DFT results

With PET-OMAD-S (machine-learned potential), we obtain for Ag$_{2}$NiSn intermetallic in P4/nmm (-4.5% biaxial strain in the (001) plane) a volume of 15.9 Å³ per atom. Calculations on ordered W$_{0.5}$Mo$_{0.5}$Te$_{2}$ in Pmma with rev-vdW-DF2 yield a volume of 25.6 Å³ per atom.